| crystal | system | method | calculated energy gap [eV] | expt. |
|---|---|---|---|---|
| CsCl-type VRu | uniaxial [111] strain of -1.2% | HSE06 | 0.00 | unstrained VRu (CsCl type, Pm-3m): band gap = 0 eV (a metal, no gap) |
| 1T-titanium(IV) sulfide | uniaxial [0001] strain of -1% | HSE06+D3(BJ) | 0.59 | unstrained TiS2 (C6 (CdI2 type), P-3m1): optical gap = 0.7 eV (298 K, near-stoichiometric, slightly Ti-rich) |